{"compound": "stibnite antimony trisulfide", "space_group": "Pnma", "system": "C substituting for Sb, Wyckoff position 4c, coordinated by 5 S at an average distance of 2.70 Å", "method": "DD-RSH-CAM", "remark": "this method missed its lab check", "highest thermodynamically stable charge state [e]": 1, "lowest thermodynamically stable charge state [e]": -1}
{"compound": "CuPd", "space_group": "Pm-3m", "system": "in tension along [111], other stresses relaxed", "method": "r2SCAN meta-GGA", "remark": "past the first instability in r2SCAN", "lowest phonon frequency at 10% tensile strain (small-supercell wavevectors, translational modes excluded, negative if imaginary) [THz]": -0.90, "lowest phonon frequency at 15% tensile strain (small-supercell wavevectors, translational modes excluded, negative if imaginary) [THz]": -1.67}
{"compound": "homogeneous gas reaction Zn(C2H5)2 + CH3 → Zn(C2H4)(C2H5) + CH4 (abstraction route)", "method": "ωB97X-D3(BJ)", "activation entropy at 298 K and 1 bar relative to the separated reactants on the doublet surface [J/(mol K)]": -124.4, "ΔZPE‡ (doublet, relative to separated reactants) [kJ/mol]": -3.3}
{"compound": "Cu substituting for Si at the coincidence interface of Si-terminated CoSi2(111) with N-terminated WC-type TaN(0001)", "system": "one solute atom per 0.86 nm², matched at 7:12 surface cells, rotated by 10.9°, TaN strained by -2.2% and -2.2%", "method": "DFT (PBEsol)", "remark": "not checked against measurements; an idealized interface, with no sites tried inside the TaN; a lower structure may exist; the clean interface may be only metastable", "minimum segregation energy over all sites, relative to a substitutional site in bulk CoSi2 (negative if bound) [eV]": -0.98}
{"compound": "B-decorated Σ9 (114)[1-10] symmetric tilt grain boundary in fcc Ir", "system": "interstitial site, solute coverage 3.19 atoms/nm²", "method": "PBEsol + Landauer transport", "remark": "the same calculation in r2SCAN missed its lab check on pure metals' clean boundaries; a lower structure may exist; may not be converged", "impurity-induced excess boundary resistance (resistance × area) [fΩ m²]": -0.018, "specific resistance (resistance × area) [fΩ m²]": 0.525, "mean electron reflectivity [%]": 52.1, "Landauer conductance per unit area [×10¹⁵ S/m²]": 0.9907}
{"compound": "β-silicon nitride", "system": "Ti–Ge complex (Ti_Si–Ge_Si), charge 0, atom: Ge with 4 N at 1.82 to 1.83 Å, part of the defect", "method": "PBEsol ΔSCF on r²SCAN geometries", "remark": "such values missed their lab check", "Ge 2p binding energy minus that of germanium substituting for silicon in charge state 0 [eV]": -0.05}
{"compound": "c-silicon", "system": "Cu–Ge complex (Cu_i–Ge_Si), μ_tot(q = +1) = 0 μB, μ_tot(q = 0) = 1 μB", "method": "DD-r²SCAN", "configuration coordinate displacement ΔQ for the +1/0 transition [amu^½ Å]": 0.26, "largest shift in atomic position between the relaxed +1 and 0 charge states [Å]": 0.01}
{"compound": "hexagonal La2O3", "space_group": "P-3m1", "system": "Cr on La's site, net spin 2 μB at charge +1 and 3 μB at charge 0", "method": "r2SCAN meta-GGA", "remark": "the host also self-traps holes; from an extrapolated curve; such barriers missed their lab check, and real ones can be far lower", "classical thermal barrier for hole capture from the 1D configuration-coordinate model, starting charge state 0 [eV]": 0.23}
{"compound": "amorphous In-Ga-Zn oxide (In:Ga:Zn = 1:2:1)", "system": "Zn atom (bonded to 4 O; 3.71 Å from the defect) at an O vacancy (charge +2; the missing O was bonded to 2 Ga and 2 Zn; nearest metals Ga at 2.1 Å, Zn at 2.2 Å, Zn at 2.5 Å, Ga at 2.6 Å and Ga at 3.4 Å)", "method": "r2SCAN meta-GGA", "remark": "such values missed their lab check; a learned potential made the glass; the sign means little, as η is near 1", "electric quadrupole interaction constant C_Q(⁶⁷Zn) [MHz]": -16.4, "EFG asymmetry parameter η": 0.94}
{"compound": "a-InGaZnO (In:Ga:Zn = 3:1:1)", "system": "In atom (bonded to 6 O; 3.44 Å from the defect) at an O vacancy holding one H (charge +1; as H on metal; the missing O was bonded to 1 In and 2 Ga; nearest metals Ga at 1.9 Å, Ga at 2.2 Å, In at 2.8 Å, In at 3.4 Å and In at 3.5 Å)", "method": "r2SCAN meta-GGA", "remark": "not checked against measurements; a learned potential made the glass; without the cell's charged background, about 0.2 eV higher per unit of positive charge; with the core hole its sign may differ", "initial-state indium 1s core-electron binding energy minus its mean value in the film without defects [eV]": 0.03, "ΔEB(In 1s, initial state) with respect to the same site in the defect-free cell [eV]": 0.07}
{"compound": "bare Cu2O(111)", "system": "surface Cu atom (bonded to O; 3.2 Å below the adsorbate-free surface's top heavy atom; one of 6 alike) beside reacted AlMe3 (split into CH3Al (on O), CH3 (on O) and CH3CuO (with CuO from the slab, with no bond to the surface)), coverage 0.81 per nm²", "method": "r²SCAN ΔSCF on r²SCAN+rVV10 geometries", "remark": "its lab check passed, but had no case like this; another termination may be more stable; the surface is metastable, as it has a lower form; includes a rearrangement of the slab; its calibration, in a metal, may not carry over; other products may be lower; less sure for a transition metal in a compound", "Cu 2p3/2 BE (vs. E_vac of the adsorbate-free surface, one-point calibration to experiment) [eV]": 937.33}
{"compound": "isolated Re adatom on Ta(110)", "method": "DFT (PBEsol)", "remark": "the same calculation in r2SCAN+rVV10 missed its lab check on barriers", "lowest-barrier direction's hop activation energy [eV]": 0.882}
{"compound": "ZrSiO4", "space_group": "I41/amd", "system": "F on O's site next to a vacancy of O, charge 0, spin 1/2, about Cs symmetry, nucleus: Zr with 7 O at 2.10 to 2.29 Å, 3.01 Å from the atom with the most spin", "method": "HSE06 hybrid DFT", "remark": "this charge is never the stable one", "net spin within the atom's Voronoi cell [electrons]": 0.081, "s-orbital spin population in the atom's PAW sphere [electrons]": 0.010, "site-projected net spin of p character (PAW sphere) [electrons]": 0.001, "d-projected spin magnetization within the atom's PAW sphere [electrons]": 0.048, "f-orbital spin population in the atom's PAW sphere [electrons]": 0.001}
{"compound": "bare InAs(001)-β2(2×4)", "system": "reaction AsH3(g) → AsH2* + H* (dissociative adsorption; AsH2 goes to the In atom and H to the As atom) at a threefold atom at the trench's edge and the dimer atom that it bears (bare In and bare As), slab model with a 2.96 nm² lateral cell", "method": "RPBE//r²SCAN+rVV10", "remark": "r2SCAN+rVV10 missed its lab check on barriers", "barrier height referenced to the adsorbed state [eV]": 0.91, "transition-state energy relative to the separated reactants [eV]": 0.93, "reverse reaction barrier [eV]": 1.17}
{"compound": "MoBr4 adsorbed on the CH3-precovered Si-terminated Mo3Si(110) surface (7.4 CH3/nm²)", "system": "slab area 1.35 × 10⁻¹⁴ cm² per cell", "method": "rev-vdW-DF2", "remark": "the layer has a lower arrangement that the search missed", "maximum Mo–Br bond distance in the adsorbate [Å]": 2.40}
{"compound": "monoclinic hafnium oxide", "system": "Ta–Ca complex (Ta_Hf–Ca_Hf), -2 charge state, S = 1/2, symmetry close to C1", "method": "HSE06 hybrid DFT", "integrated spin density summed over all Ca sites [electrons]": 0.00, "integrated spin density summed over all Hf sites [electrons]": 0.08, "integrated spin density summed over all O sites [electrons]": 0.25, "integrated spin density summed over all Ta sites [electrons]": 0.67}
{"compound": "a shorted capacitor of wurtzite AlN (0001) between CoAl(110) electrodes", "system": "8 cation planes thick, CsCl-type CoAl strained to fit the film, abrupt single-domain model, polarized from bottom to top, with one N vacancy in the outermost layer at the bottom interface, one per 42 Å², neutral cell, planes counted from the interface that the polarization points away from", "method": "r²SCAN+rVV10", "remark": "not checked against measurements", "defect-induced band shift in cation layer 7 with respect to the Fermi level [eV]": -0.06, "defect-induced band shift in cation layer 8 with respect to the Fermi level [eV]": -0.02}
{"compound": "(10-14) surface of CoCl2 with one extra CoCl2 unit", "system": "reaction Co* + 2 Cl* + 2 CH3OH(g) → Co(OCH3)2(g) + 2 HCl(g) at the added Co atom (originally bonded to 4 Cl), periodic surface cell, 1.49 nm² in area", "method": "rev-vdW-DF2//r²SCAN+rVV10", "remark": "r2SCAN+rVV10 missed its lab check on which materials etch; its electronic state is in doubt", "overall reaction energy per atom removed [eV]": 2.48}
{"compound": "PF3-precovered Rh(111) (3.0 PF3 per nm²) with adsorbed (CH3)2NNH2", "system": "slab area 1.01 × 10⁻¹⁴ cm² per cell", "method": "rev-vdW-DF2", "net adsorbate charge (Bader partitioning of the electron density) [e]": 0.35, "change in surface work function after adsorption [eV]": -1.08, "highest harmonic vibrational frequency of the adsorbate [cm-1]": 3369}
{"compound": "a-InGaZnO (In:Ga:Zn = 1:4:1)", "system": "13 O atoms (those within 4 Å of the defect) at an O vacancy holding one H (charge +1; as H on metal; the missing O was bonded to 1 In, 2 Ga and 1 Zn; nearest metals Ga at 1.8 Å, In at 2.3 Å, Ga at 2.8 Å, Zn at 2.9 Å and Zn at 3.2 Å)", "method": "r2SCAN meta-GGA", "remark": "not checked against measurements; a learned potential made the glass; without the cell's charged background, about 0.2 eV higher per unit of positive charge", "initial-state ⟨EB(defect) − EB(no defect)⟩ for the O 1s level of the same atoms [eV]": 0.30}
{"compound": "SiH2Cl on Si-terminated tetragonal MoSi2(112) with 6.5 preadsorbed Br atoms per nm²", "system": "slab area 1.24 × 10⁻¹⁴ cm² per cell", "method": "optB88-vdW//rev-vdW-DF2", "remark": "the same calculation in rev-vdW-DF2 missed its lab check on clean surfaces; the surface itself rearranges; the layer rearranges into a higher form than its reference, and a lower one may exist; the layer has a lower arrangement that the search missed", "E_form (ref. SiH4(g), HCl(g), H2(g)) [eV]": -0.93}
{"compound": "gallium zinc oxide (amorphous, 2 Ga per 1 Zn)", "system": "O atom (bonded to 2 Ga and 1 Zn; 2.87 Å from the defect) at an O vacancy (charge 0; the missing O was bonded to 2 Ga and 1 Zn; nearest metals Ga at 1.5 Å, Ga at 1.5 Å, Zn at 2.3 Å, Ga at 2.9 Å and Ga at 3.3 Å)", "method": "r2SCAN meta-GGA", "remark": "not checked against measurements; a learned potential made the glass; with the core hole its sign may differ", "initial-state oxygen 1s core-electron binding energy minus its mean value in the film without defects [eV]": -0.46, "ΔEB(O 1s, initial state) with respect to the same site in the defect-free cell [eV]": -0.13}
{"compound": "the gas-phase protolysis Hf(CH3O)3(OH) + H2O → Hf(CH3O)2(OH)2 + CH3OH", "method": "r²SCAN-D4//ωB97X-D3(BJ)", "remark": "the same calculation in ωB97M-V missed its lab check on transition metals' reaction enthalpies", "H(products) − H(reactants) at 298 K [kJ/mol]": 9.4}
{"compound": "alpha-gallium nitride", "system": "Mg–Cd complex (Mg_Ga–Cd_Ga), charge -1, spin 1/2, about Cs symmetry, nucleus: Ga with 4 N at 1.91 to 1.95 Å, 1.91 Å from the atom with the most spin, mean of 2 alike", "method": "HSE06 hybrid DFT", "remark": "the isotropic part lacks core polarization", "Fermi contact term for ⁶⁹Ga [MHz]": -88.8, "axial hyperfine coupling constant b of ⁶⁹Ga (with A∥ = a + 2b) [MHz]": -1.16}